DFT results

Q: What does DFT-r2SCAN give for Y3PdAl5 (P-62m, No. 189)?
A: The unit-cell edge length a is 6.992 Å, the lattice parameter c is 4.382 Å, the density is 4.547 g/cc and the average distance from each atom to its closest neighbor is 2.792 Å.

Task: estimate the DFT-r2SCAN result for Ga3AlPAs3 (Pmm2, No. 25) (biaxially strained by -1.5% in the (001) plane).
Answer: unit-cell edge length a 3.914 Å, b-axis lattice constant 3.915 Å, lattice parameter c 11.37 Å, density 4.689 g/cc, average distance from each atom to its closest neighbor 2.412 Å and minimum distance from Ga to its nearest neighbors 2.380 Å